First-principles data

| Formula | Symmetry | Functional | Lowest optical phonon at the zone centre (negative if imaginary) [cm⁻¹] |
|---|---|---|---|
| Ti2N2ClBr | Pmm2 | PBE+D3(BJ) | 78.25 |